Simulation summary

r²SCAN+U+rVV10 run on lead copper oxide PbCu₂O₃ [Pmmn] finished: mass per unit volume = 7.49 g/cm^3, energy relative to competing phases = 112 meV per atom
r2SCAN run on ScMgAl₂ intermetallic [P4/mmm], spin-orbit: if heavy finished: phonon-limited resistivity at 300 K along the most conductive direction (r2SCAN, with any spin-orbit correction) = 7.17 micro-ohm cm, resistivity anisotropy ρ_max/ρ_min (r2SCAN, with any spin-orbit correction) = 1.07, electrical resistivity due to phonon scattering at 77 K in the Ziman approximation, using r2SCAN with any correction for spin-orbit interaction = 0.70 micro-ohm cm, (1/ρ)(dρ/dT) of the phonon-limited resistivity at 300 K in r2SCAN with any SOC correction = 0.395 % per K, r2SCAN Drude scattering time τ of electrons at 300 K, including any SOC correction = 25.0 fs, plasma frequency (r2SCAN, with any SOC correction) = 5.12 eV
r2SCAN run on Ti2B2C [R-3m] finished: bulk modulus K = 257 GPa
PBEsol, with HSE06's band energies run on SrAl2C2 [P-3m1], carriers: electrons finished: percentage of n-type resistivity due to acoustic-phonon scattering, rounded to the nearest 5% = 10 %, DOS effective mass m*_d of electrons with HSE06 band energies = 1.03 m₀
r2SCAN run on Ti3Si [P63/mmc] finished: mass per unit volume = 4.61 g/cm^3, energy relative to competing phases = 59 meV per atom, atomization energy per atom = 5.14 eV atom⁻¹, DOS at the Fermi level = 0.82 per eV per atom
r2SCAN run on kesterite Cu₂MgSnSe₄ finished: maximum directional lattice thermal conductivity at 300 K from the Boltzmann transport equation with r2SCAN = 4.67 W/m·K
r2SCAN run on lithium aluminum oxide LiAlO₂ [I4₁/amd] finished: rigidity modulus = 142 GPa, Young's modulus E = 335 GPa
r²SCAN, of the electrons alone, at long wavelengths run on Bi₄As₄O₁₁S [Pc] finished: refractive index n = 2.327, n_max − n_min = 0.125